{"formula": "Y2Cu3Zn", "sg": "Cm", "xc": "GGA-PBEsol", "phonon-limited resistivity at 300 K [μΩ cm]": 35.7}
{"formula": "TiTa2Mo5", "sg": "I4/mmm", "xc": "GGA-PBEsol", "phonon-limited resistivity at 300 K [μΩ cm]": 5.7}
{"formula": "Y2Sc", "sg": "Cmcm", "case": "on the lattice of La2Sc", "xc": "GGA-PBEsol", "phonon-limited resistivity at 300 K [μΩ cm]": 81.1}
{"formula": "MoWO4", "sg": "P-421m", "xc": "r²SCAN", "remark": "doubtful", "phonon-limited resistivity at 300 K [μΩ cm]": 82.5}
{"formula": "CoSi2Al6", "sg": "P-62m", "xc": "GGA-PBEsol", "phonon-limited resistivity at 300 K [μΩ cm]": 11.3}
{"formula": "TaWCN", "sg": "P-6m2", "xc": "GGA-PBEsol", "phonon-limited resistivity at 300 K [μΩ cm]": 24.9}
{"formula": "Ta2AuZn", "sg": "Cmm2", "xc": "r²SCAN", "phonon-limited resistivity at 300 K [μΩ cm]": 26.6}
{"formula": "rock-salt ZrN", "sg": "Fm-3m", "case": "+3% biaxial strain in the (111) plane, other dimensions held", "xc": "r²SCAN", "phonon-limited resistivity at 300 K [μΩ cm]": 20.0, "experimental value": "unstrained ZrN (NaCl type, Fm-3m): resistivity = 13.6 μΩ cm (298 K)"}